First-principles data

With PBEsol+DMFT at 600 K with a fixed double counting, paramagnetic, we obtain for Be15 Co8 Hf6 (space group Fm-3m, no. 225) (double counting: fixed, bands: pbesol, kelvin: 600) a DMFT gap in the paramagnetic phase of 0.0 eV, a DMFT quasiparticle mass enhancement m*/mb of 1.18, a coefficient of the T-linear electronic heat capacity per formula unit in DMFT of 76.4 mJ/(mol K²), a long-time μ_loc (DMFT) of 0.16 μ_B and a DMFT instantaneous local magnetic moment of 1.352 μ_B.
Calculations on Ge3As2Te6 (space group R-3m) with r2SCAN+rVV10 yield a magnetization M of 0.00 μ_B/atom.
With the RPA on formation and cohesion (on r2SCAN's orbitals), we obtain for diopside (calcium magnesium metasilicate) (space group C2/c, no. 15) an atomisation energy per atom within the random phase approximation (RPA) of 5.90 eV/atom and an E_f (RPA) of -3.25 eV/atom. Experimentally, it has a formation enthalpy of -3206.2 kJ/mol (diopside, 298 K).
With r²SCAN, we obtain for In3 Nb1 Rh4(001) surface (space group I4/mmm, no. 139) a surface energy of 1.58 J/m^2.
With HSE06, we obtain for Ba4 F6 O1 (space group P42/nmc, no. 137) a Young's modulus calculated with HSE06 of 57 GPa, a shear modulus (HSE06) of 22 GPa, a K_HSE06 of 54 GPa and a specific modulus of 12.1 GPa cm³/g.
With r2SCAN+rVV10, we obtain for Be1 Cd3 Te4 (space group I-42m, no. 121) a K0 of 47 GPa.
With r²SCAN, we obtain for the (312) facet of Zr2Si (dizirconium silicide) (space group I4/mcm, no. 140) a vacuum work function of 3.69 eV.
With r²SCAN, we obtain for Co4 Mg1 Tb1 (space group F-43m, no. 216) an energy of the lowest non-altermagnetic order relative to the lowest altermagnetic order of -237.0 meV per magnetic atom.